Calculations on an O atom (neighbours Ga at 1.80 Å (which has 4 O), Zn at 1.89 Å (4 O), In at 2.05 Å (5 O)) in amorphous indium gallium zinc oxide with an atomic ratio of In:Ga:Zn = 1:2:1 (defect-free cell from quench 5, reconstructed into a lower-energy geometry, 1 eV spectral smearing, energy scale anchored to the experimental peak of ZnO) with LAK with a full core hole on r²SCAN geometries (remark: not checked against measurements; a learned potential made the glass) yield an O K-edge absorption intensity at the top of peak 1 of 2 (as a cross section) of 0.84 Mb and an O K-edge absorption cross section at the 2nd of 2 peaks of 0.79 Mb. With DD-r²SCAN, we obtain for a Fe-for-Ge substitution (FeGe) in argutite (GeO<sub>2</sub>) (most stable geometry for each charge state) (remark: the supercell may bias an open shell's anisotropy; not checked against measurements) a slope of defect formation energy vs. (001) biaxial tensile strain, charge state +1, Fermi level at VBM of 2 meV/% and a dE^f/dε under [100] uniaxial tension, charge state +1, E<sub>F</sub> = E<sub>V</sub> of 1 meV/%.